Simulation summary

formula	case	functional	remark	shortest bond from adsorbate N to surface W [Å]
NH2 on unpassivated, bare W(110)	coverage 0.88 per nm², intact	vdW-DF2	at best metastable, as a reacted form is lower in r2SCAN+rVV10	2.23